With DFT-r2SCAN, we obtain for a neutral Co vacancy in Ta4IrCo (P4/mcc) (24-atom simulation cell) an average outward relaxation of the first-neighbor shell around the defect of -0.026 Å and a largest displacement magnitude among host-lattice atoms of 0.078 Å.
Calculations on a neutral O vacancy in UOTe (uranium oxytelluride) (P4/nmm) (24-atom simulation cell) with DFT-PBEsol yield an average outward relaxation of the first-neighbor shell around the defect of 0.074 Å and a largest displacement magnitude among host-lattice atoms of 0.074 Å.